Calculated properties

Task: estimate the r2SCAN+rVV10 on rescaled PBEsol geometries result for a foreign Mn atom on the (0001) crystal face of hexagonal elemental ruthenium (Ru) (space group P6_3/mmc) (unreconstructed vicinal (01-19) surface with alternating A and B steps, mean terrace width 10.5 Å, Mn adatom attached to the close-packed B step (triangular microfacet), one Mn per 8.1 Å of step length) (remark: relaxed with another moment than this method's; this functional magnetizes the slab).
Answer: local magnetic moment on Mn 4.0 μB

Task: estimate the RPBE on r2SCAN geometries result for Mn diffusion by exchange with a vacancy in hexagonal molybdenum monophosphide (MoP) (space group P-6m2) (substitutional on the Mo site, paired with V_Mo).
Answer: m_Mn, lowest-energy state 2.42 μB

Q: What does RPBE on r2SCAN geometries give for Mn on B's site in TiB2 (space group P6/mmm)?
A: The local magnetic moment on Mn is 1.66 μB.

Q: What does RPBE on r2SCAN geometries give for Mn migration by the interstitial mechanism in NbC (space group Fm-3m)?
A: The m_Mn, lowest-energy state is 0.95 μB.